Computed values

| crystal | space group | system | method | remark | principal ¹¹⁹Sn hyperfine value (smallest in size) [MHz] | principal ¹¹⁹Sn hyperfine value (middle in size) [MHz] | principal ¹¹⁹Sn hyperfine value (largest in size) [MHz] |
|---|---|---|---|---|---|---|---|
| low quartz (SiO2) | - | nearest-neighbor P_{Si}–Sn_{Si} pair, charge 0, spin 1/2, about C1 symmetry, nucleus: Sn with 4 O at 1.96 to 2.17 Å, part of the defect and with the most spin | HSE | the isotropic part lacks core polarization | -15885 | -15937 | -16549 |
| tetragonal rutile SnO2 | - | nearest-neighbor In_{Sn}–In_{Sn} pair, charge -1, spin 1/2, about Cs symmetry, nucleus: Sn with 6 O at 2.01 to 2.12 Å, 2.12 Å from the atom with the most spin | HSE | the isotropic part lacks core polarization | 131 | 138 | 154 |
| monoclinic HfO2 | P21/c | Sn on Hf's site next to W on Hf's site, charge -2, spin 1, about C1 symmetry, nucleus: Sn with 4 O at 2.16 to 2.47 Å, part of the defect, 3.25 Å from the atom with the most spin | HSE | the isotropic part lacks core polarization | 8.88 | 20.3 | 21.4 |